{"compound": "Rh", "space_group": "Fm-3m", "system": "randomly placed Ar atoms on Rh sites, 5.8 per 100 lattice sites, atoms at rest, averaged over directions", "method": "LDA + Kubo-Greenwood on PBEsol geometries", "ρ_res [uOhm cm]": 22.7, "concentration-normalised residual resistivity of the defects [μΩ cm per % of sites]": 3.9}
{"compound": "the reaction Al(CH3)2Cl* → Al(CH3)2* + Cl* on Al-terminated Al3Ta(110) precovered with 8.6 CH3O per nm²", "system": "1.4 nm² cell", "method": "harmonic transition-state theory on r2SCAN+rVV10//rev-vdW-DF2", "remark": "the same calculation in rev-vdW-DF2 missed its lab check on clean surfaces' barriers; an adsorbed state may be short-lived; the layer has a lower arrangement that the search missed; the saddle has no imaginary mode on a rigid slab; the surface itself rearranges; the layer rearranges into a higher form than its reference, and a lower one may exist; may be too fast, as any rise to the separated fragments isn't counted", "lg(k_fwd/s⁻¹) at 200 °C": -12.7, "lg(k_fwd/s⁻¹) at 300 °C": -8.9, "lg(k_fwd/s⁻¹) at 400 °C": -6.2}
{"compound": "gas-phase dissociation VCl3(NHtBu) → VCl2(NHtBu) + Cl", "method": "ωB97M-V//ωB97X-D3(BJ)", "remark": "not checked against measurements", "bond dissociation energy at 0 K [eV]": 3.13}
{"compound": "bare Pt(111) surface", "system": "ordered monolayer of the carboxylic acid C5H10O2 (R-COOH → RCOO* + ½ H2, R = butyl), 4.28 × 10¹⁴ molecules/cm², 2 per cell", "method": "r2SCAN+rVV10 on rev-vdW-DF2 geometries", "remark": "not checked against measurements", "grafting energy per molecule from the vapour onto the ungrafted surface (favourable when negative) [eV]": -0.80, "work function of the unfunctionalized surface [eV]": 5.84}